DFT-HSE06 gives Co2GaGe (Fm-3m) (on the lattice of Co2AlGe) a magnetic moment of 0.4 μB/atom.
OFR2 predicts that CrTi2HfN4 (R3m) (at 2 GPa) has a magnetic moment of 0.3 μB/atom.
PBEsol+SOC predicts that Mn3Ag2 (I4/mmm) has a magnetic moment of 2.2 μB/atom.
DFT-r2SCAN gives Cr7Ga3 (C2/m) (remark: doubtful) a magnetic moment of 0.3 μB/atom.
DFT-r2SCAN predicts that Ti3Ag3Co2 (R-3m) (with the lattice vectors of Ti3Ag3Pt2) has a magnetic moment of 0.5 μB/atom.
optPBE-vdW predicts that Co2PtNi8 (C2/m) has a magnetic moment of 0.8 μB/atom.
DFT-PBEsol gives Ba2FeNbO6 (P4/mmm) (started as P4/mmm) a magnetic moment of 0.4 μB/atom.
TM predicts that UFe4B (P6/mmm) (remark: doubtful) has a magnetic moment of 0.5 μB/atom.